| crystal | symmetry | system | functional | result |
|---|---|---|---|---|
| (01-13) Sr2SF2 surface | P-3m1 | - | r2SCAN | γ_surf 0.55 J m⁻² |
| intermetallic SrMg2Bi2 | P-3m1 | - | r2SCAN | theoretical density 5.75 g/cc; energy relative to competing phases -107 meV per atom; atomisation energy per atom 2.71 eV per atom |
| intermetallic Ti2VPt5 | Ibam | - | r2SCAN | largest site-resolved magnetic moment 1.49 μ_B; saturation magnetisation μ_0M_s 0.00 T; absolute spin polarisation at the Fermi level 0.00 %; FM stabilisation energy against the most favourable competing order -22 meV per magnetic atom |
| MgHfO3 | R3c | start: r²SCAN | G₀W₀@r2SCAN | minimum direct G0W0 band gap (r2SCAN starting point) 7.77 eV; direct QP gap minus fundamental QP gap (G_0W_0 from r2SCAN) 0.02 eV |
| Ag2GaAlS4 | I-4 | - | derived from DFT (r2SCAN) | band gap of the r2SCAN starting point for G0W0 2.03 eV |
| zinc beryllium telluride (ZnBeTe2) | I-42d | - | r2SCAN | computed energy gap 2.38 eV |
| Y2BC2 | I4/mmm | - | r2SCAN | computed energy gap 0.00 eV |
| intermetallic LiOsIr2 | Imm2 | - | r2SCAN | ΔEf -0.03 eV per atom |